α-cristobalite SiO2(101) with 4.9 single silanols per nm², reaction O-SiH3* + H2O + H2O → O-SiH2(OH)* + H2 + H2O (co-reactant's ligand exchange; following O-H* + SiH3(NiPr2) → O-SiH3* + HNiPr2; the grafted Si is bonded to one O of the surface), 1.63 nm² cell by ωB97M-V//r2SCAN+rVV10 with a CCSD(T) cluster correction (remark: not checked against measurements) -> energy of co-adsorbing both molecules ahead of reaction (negative when bound) -1.28 eV, net reaction energy including product desorption, from separated reactants to separated products -1.02 eV, reaction energy ΔE, separated reactants → adsorbed products (before desorption) -1.72 eV, desorption energy E_des of both volatile products 0.70 eV
(0001)-oriented β-Si₃N₄ covered by OH and NH species at respective areal densities of 6.0 and 6.0 per nm², etch step (*N)2(*NH)Si(OH) + HF(g) + HF(g) → (*N)2SiF(OH)···*NH2 + HF(g) (HF adding across the Si-N back bond (to *NH), with a second HF as the proton's relay), cell area 1.50 nm² by RPBE//r2SCAN+rVV10 (remark: not checked against measurements; the surface is metastable, as it has a lower form) -> simultaneous adsorption energy of both reactant molecules (below zero when bound) -0.48 eV, reaction energy ΔEr (free reactants → free products) 0.92 eV, E(separated products) − E(separated reactants) at the best site found 0.84 eV, energy of the adsorbed products relative to the separated reactants 0.57 eV, desorption energy of the gas-phase product 0.35 eV
Si(111), with one H on each top Si atom, etch step (*Si)SiF3 + HF(g) + NH3(g) → *SiH + NH3(g) + SiF4(g) (HF breaking the last Si-Si back bond, with NH3 as the proton's relay; once the site has reacted with 2 HF), 1.15 nm² cell by HSE06-D3(BJ)//r2SCAN+rVV10 with a ωB97M-V cluster correction (remark: not checked against measurements) -> joint adsorption energy of both molecules prior to reaction, with negative values for bound states -0.84 eV, reaction energy ΔE = E(separated products) − E(separated reactants) -1.75 eV, reaction energy before product desorption, relative to the separated reactants -2.18 eV, desorption energy (E_des) of both product molecules 0.43 eV
Si₀.₅Ge₀.₅(100)-(2×1), with one H on each dimer atom, etch step (*Ge)GeF3 + HF(g) + H2O(g) → *GeH + GeF4(g) + H2O(g) (HF breaking the last Ge-Ge back bond, with H2O as the proton's relay; once the site has reacted with 2 HF), 1.22 nm² supercell by r2SCAN+rVV10 (remark: not checked against measurements; one random arrangement of the alloy) -> joint adsorption energy of both molecules prior to reaction, with negative values for bound states -1.02 eV, reaction energy ΔE = E(separated products) − E(separated reactants) 0.39 eV, reaction energy before product desorption, relative to the separated reactants 0.10 eV, desorption energy (E_des) of both product molecules 0.29 eV